Computed values

formula	space group	method	result	observed
Sr2Zn3Al	Cm	r²SCAN	bare conduction-electron plasma energy Ep 3.54 eV; minimum Drude plasma frequency over polarization directions 2.83 eV; lowest plasmon excitation energy 11.10 eV; −ε1/ε2 at 633 nm 0.41; total solar absorptance of an opaque surface 38 %; luminous transmittance T_lum for a 10 nm thin film 26 %	-
Sc2MnGa8	P4/mmm	r²SCAN	atomic volume 17 Å^3/atom	-
La4IrAg3	P4/mmm	r²SCAN	La-5d N(EF) per eV per La atom 1.08; La-4f N(EF) per eV per La atom 0.12; Ir-5d N(EF) per eV per Ir atom 0.38; Ag-4d N(EF) per eV per Ag atom 0.078	-
D03 Fe3Si	-	r²SCAN	electron occupation of the 3d subshell per iron atom 6.9; centroid of the occupied Fe 3d PDOS (EF = 0) -2.51 eV; electron occupation of the 3p subshell per silicon atom 3.2; centroid of the occupied Si 3p PDOS (EF = 0) -4.75 eV	-
TaMoTe4	Pmn2_1	r2SCAN+rVV10	electron occupation of the 5p subshell per tellurium atom 4.1; centroid of the occupied Te 5p PDOS (EF = 0) -3.00 eV	-
Hf6PdBi2	P-62m	r²SCAN	atomic volume 22 Å^3/atom	-
MnHfO3	R-3	r2SCAN+U	incompressibility 161 GPa	-
BiO(IO3)	Pca2_1	HSE	calculated direct band gap 3.81 eV; calculated Eg^SOC 3.30 eV; calculated minimum direct band gap with spin-orbit coupling 3.55 eV	optical gap 3.17 eV (powder, indirect, hydrothermal 72 h, 52 nm crystallites, diffuse reflectance Tauc plot)
TiMnNi2Pt2Al2	P-4m2	r²SCAN	unsigned on-site spin magnetic moment (Ti, w/ SOC) 0.15 Bohr magnetons; unsigned on-site spin magnetic moment (Mn, w/ SOC) 3.89 Bohr magnetons; unsigned on-site spin magnetic moment (Ni, w/ SOC) 0.43 Bohr magnetons; total spin magnetic moment with spin-orbit coupling 5.23 μB per formula unit	-
Fe2Co8Ni	C2/m	r²SCAN	E_f 0.0 eV per atom	-
SrPd2Ga	R-3m	r²SCAN	elastic stiffness constant C11 144 GPa; elastic stiffness constant C12 59.5 GPa; elastic stiffness constant C13 60.9 GPa; elastic stiffness constant C33 168 GPa; elastic stiffness constant C44 30.6 GPa; elastic stiffness constant C14 1.6 GPa	-
PbRhPuO6	P-31c	r²SCAN	energy separation to the next valence band of the same spin 0.04 eV	-
CsH2PO2	Pnma	r²SCAN	m*_DOS (electrons) 2.7 m_e; effective density of states in the conduction band at room temperature 1.1e+20 cm⁻³; energy difference between the first and second conduction bands 0.00 eV; effective mass of holes 6.9 m_e; hole density-of-states effective mass 11 m_e; effective density of states for holes at room temperature 9.5e+20 cm⁻³	-
C6H12CuN6O10	P-1	r2SCAN+rVV10	Cu local moment 0.71 Bohr magnetons	-
MgFe4As12	Im-3	r²SCAN	g(EF) 0.28 per eV per atom	-
Mn2ZrF8·6H2O	C2/c	r2SCAN+U+rVV10	incompressibility 49 GPa	-